BLYP+D3 predicts that BiSb5Se9 (P31m) (remark: doubtful: it includes the strain energy of another functional's geometry) has an energy of mixing from Bi2Se3 and Sb2Se3 in the P-3m1 structure of 0.290 meV/atom.